Simulation summary

Crystal; Functional; Remark; Standard deviation over sites of the Fermi level, counted upwards from the conduction band minimum, at which the ion takes two electrons and parts into a neutral O vacancy and a distant ion (charge +1) [eV]
F on O's site in amorphous Ga-Zn oxide (Ga:Zn = 1:1); r2SCAN; "a learned potential made the glass; not checked against measurements"; 0.27
Cl_O defect in a-In-Ga-Zn-O with a cation ratio of In:Ga:Zn = 10:1:1; DD-PBE0; "a learned potential made the glass; not checked against measurements; the sites that gave a value needn't be typical; some of the neutral vacancies are shallow in r2SCAN, and may ionise in a larger cell"; 0.69
Cl_O in low-density a-InGaZnO₄ (5.24 g/cm³); DD-PBE0; "a learned potential made the glass; not checked against measurements"; 0.21